Simulation summary

* SrWN$_{3}$ (P1, triclinic): the study of doping limits (r2SCAN, against HSE06's band edges) n-type doping limit below the conduction band minimum -0.45 eV, p-type Fermi level limit above E$_{v}$ 1.53 eV
* CaY$_{2}$O$_{4}$ (Pnma, orthorhombic): the RPA on two polymorphs (on r2SCAN's orbitals) energy above the other polymorph in the random phase approximation -4 meV per atom
* Sr9Ca17SnO27 (R3m): r²SCAN density ρ 4.15 g/cm^3, energy above the convex hull of competing phases 57 meV per atom, atomization energy per atom 5.46 eV/atom
* CsK$_{2}$Sc(PO$_{4}$)$_{2}$ (P-3m1, trigonal), (0001) surface plane: DD-RSH-CAM, as a correction to r2SCAN+rVV10 depth of the valence band maximum below the vacuum level from DD-RSH-CAM 7.84 eV, E$_{vac}$ − E$_{CBM}$ (DD-RSH-CAM) -1.13 eV
* AgIn5Se8 (P-42m), (001) surface: r2SCAN+rVV10 (remark: may be polar) surface energy 0.42 J/m^2
* ZrFe$_{6}$Al$_{6}$ (Immm, orthorhombic): r²SCAN largest atomic magnetic moment 2.24 μ_B, magnetic polarization J 0.78 T, magnitude of the spin polarization at the Fermi level 10 %, energy gain of the FM state over the most stable alternative spin configuration 5 meV per magnetic atom
* YZrGa$_{3}$ (Cmcm, orthorhombic): r²SCAN bulk modulus B 91 GPa
* Sr$_{3}$Bi$_{4}$ (Cmcm, orthorhombic), (001) surface plane: r²SCAN surface energy 0.42 J/m^2
* TiPtGa (P6$_{3}$/mmc, hexagonal): r²SCAN theoretical bandgap 0.00 eV
* ordered CuGa$_{0.5}$Al$_{0.5}$Te$_{2}$ (I-4, tetragonal), silver interstitial: the study of a defect in HSE06 (with r2SCAN+rVV10's lattice and size correction) E$_{C}$ − E$_{D}$ (HSE06) 0.55 eV, defect acceptor ionization energy E$_{A}$ − E$_{V}$ calculated with HSE06 1.14 eV, deepest defect level from the nearest band edge (HSE06) 0.55 eV
* TaSe$_{5}$ (Cmcm, orthorhombic), (010) surface plane: r2SCAN+D4 surface energy 0.12 J/m^2
* ScV$_{3}$O$_{9}$ (P2$_{1}$, monoclinic): r2SCAN+rVV10 total magnetic moment per atom 0.00 μB per atom
* ordered TiGe$_{0.5}$Si$_{1.5}$ (C222$_{1}$, orthorhombic), (111) surface plane: GGA-PBEsol surface energy 1.92 J/m^2
* tantalum arsenide (I4$_{1}$md, tetragonal), (114) surface plane: r²SCAN surface energy 2.14 J/m^2
* BaPb$_{2}$Bi$_{2}$ (R-3m, rhombohedral): r²SCAN heat of formation -0.50 eV/atom
* Bi$_{4}$Sb$_{3}$Te (Pm, monoclinic), (20-1) surface plane: RPBE surface energy 0.11 J/m^2